G0W0@r2SCAN + r2SCAN relaxation energies gives a substitutional Rh impurity at the Hf site (RhHf) in ordered Hf$_{0.5}$Zr$_{0.5}$O$_2$ (space group P2$_1$) (atomically ordered alloy) (remark: less sure for a partly filled d or f shell; an unsure finite-size correction; the host's gap may be too narrow; not converged with the cell's size; not checked against measurements) a transition level above valence band (-3/-5) of 4.93 eV.